Computed values

ZnAgSr2 (space group P4/mmm) was studied in r²SCAN, where its Ag 4d orbital occupancy per atom equals 9.9, its occupied Ag 4d band centre relative to E_F equals -4.87 eV, its Zn 3d orbital occupancy per atom equals 10 and its occupied Zn 3d band centre relative to E_F equals -7.19 eV. Within r2SCAN+rVV10, SnRuBaP (space group P4/nmm) is found to have a Sn 5p orbital occupancy per atom of 3.0, an occupied Sn 5p band centre relative to E_F of -2.55 eV, a P 3p orbital occupancy per atom of 3.7 and an occupied P 3p band centre relative to E_F of -4.30 eV. ZnMoO4·H2O (space group C2/c) was studied in r²SCAN, where its Zn 3d orbital occupancy per atom equals 9.9, its barycentre of the filled part of the Zn 3d band referenced to the valence band edge E_v equals -3.95 eV, its Mo 4d orbital occupancy per atom equals 3.4, its barycentre of the filled part of the Mo 4d band referenced to the valence band edge E_v equals -3.80 eV, its O 2p orbital occupancy per atom equals 4.9 and its barycentre of the filled part of the O 2p band referenced to the valence band edge E_v equals -2.60 eV. Within r²SCAN, Ni4GdB (space group P6/mmm) is found to have a Gd 5d orbital occupancy per atom of 2.3, an occupied Gd 5d band centre relative to E_F of -3.06 eV, a Gd 4f orbital occupancy per atom of 7.1, an occupied Gd 4f band centre relative to E_F of -4.80 eV, a Ni 3d orbital occupancy per atom of 8.8 and an occupied Ni 3d band centre relative to E_F of -2.15 eV. Within r²SCAN, AlGaPd2Sr (space group P4/nmm) is found to have an Al 3p orbital occupancy per atom of 2.2 and an occupied Al 3p band centre relative to E_F of -2.63 eV. Within r²SCAN, Pd12La2Si7 (space group P-3) is found to have a La 5d orbital occupancy per atom of 2.2, an occupied La 5d band centre relative to E_F of -2.90 eV, a La 4f orbital occupancy per atom of 0.2, an occupied La 4f band centre relative to E_F of -2.37 eV, a Pd 4d orbital occupancy per atom of 9.2 and an occupied Pd 4d band centre relative to E_F of -3.85 eV. Within r2SCAN+rVV10, Sr5Bi3 (space group P63/mcm) is found to have a Bi 6s orbital occupancy per atom of 1.8, an occupied Bi 6s band centre relative to E_F of -10.77 eV, a Bi 6p orbital occupancy per atom of 4.9 and an occupied Bi 6p band centre relative to E_F of -2.23 eV. Within r²SCAN, Ni4HfP2 (space group P4_2/mnm) is found to have a Hf 5d orbital occupancy per atom of 3.3, an occupied Hf 5d band centre relative to E_F of -3.52 eV, a Ni 3d orbital occupancy per atom of 8.8, an occupied Ni 3d band centre relative to E_F of -2.37 eV, a P 3p orbital occupancy per atom of 3.8 and an occupied P 3p band centre relative to E_F of -5.66 eV. Sn4PdIr3Mg2 (space group P-4m2) was studied in r²SCAN, where its Pd 4d orbital occupancy per atom equals 9.3, its occupied Pd 4d band centre relative to E_F equals -3.59 eV, its Ir 5d orbital occupancy per atom equals 8.3, its occupied Ir 5d band centre relative to E_F equals -2.85 eV, its Sn 5s orbital occupancy per atom equals 1.4 and its occupied Sn 5s band centre relative to E_F equals -8.34 eV. NiY3Se2 (space group Immm) was studied in r²SCAN, where its Y 4d orbital occupancy per atom equals 2.1, its occupied Y 4d band centre relative to E_F equals -2.69 eV, its Ni 3d orbital occupancy per atom equals 8.9, its occupied Ni 3d band centre relative to E_F equals -1.96 eV, its Se 4p orbital occupancy per atom equals 4.7 and its occupied Se 4p band centre relative to E_F equals -4.38 eV. Within r²SCAN, GaYb2 (space group Pnma) is found to have an Yb 5d orbital occupancy per atom of 1.6, an occupied Yb 5d band centre relative to E_F of -2.12 eV, an Yb 4f orbital occupancy per atom of 13.7, an occupied Yb 4f band centre relative to E_F of -0.35 eV, a Ga 4s orbital occupancy per atom of 1.0 and an occupied Ga 4s band centre relative to E_F of -6.11 eV. BaCa2ZnF8 (space group P-1) was studied in r²SCAN, where its Ba 5p orbital occupancy per atom equals 5.9, its barycentre of the filled part of the Ba 5p band referenced to the valence band edge E_v equals -9.02 eV, its Zn 3d orbital occupancy per atom equals 9.9, its barycentre of the filled part of the Zn 3d band referenced to the valence band edge E_v equals -3.11 eV, its F 2p orbital occupancy per atom equals 5.8 and its barycentre of the filled part of the F 2p band referenced to the valence band edge E_v equals -1.93 eV.